SnZn2Zr2 (space group No. 65) / DFT-LDA / average DOS within approximately ±0.2 eV of the Fermi level: 0.475 states/eV per atom
ordered Si0.375Ge0.625 (space group No. 25) / OFR2 / V/N: 21.5 Å³ per atom